Within LAK on r2SCAN geometries, an H atom (of a hydroxyl; nearest O at 0.973 and 2.42 Å; its O has Zn at 2.21 Å (which has 4 O), In at 2.26 Å (6 O), In at 2.43 Å (6 O)) at interstitial H (charge +1; as a hydroxyl; nearest metals Zn at 2.6 Å, In at 2.6 Å, In at 2.7 Å, Ga at 3.3 Å and Ga at 3.6 Å) in InGaZnO4 (amorphous, low density, 4.75 g/cm³) (remark: such values missed their lab check, which had only other elements; a learned potential made the glass; includes a lasting rearrangement of the glass) is found to have a NQCC C_Q for ²H of 0.283 MHz and a quadrupole asymmetry parameter η of 0.02.